First-principles data

VSiGe [P3212] by optB88-vdW (remark: doubtful: it includes the strain energy of another functional's geometry) → alloy formation enthalpy from the P6222 parent compounds VGe2 and VSi2 33.19 meV per atom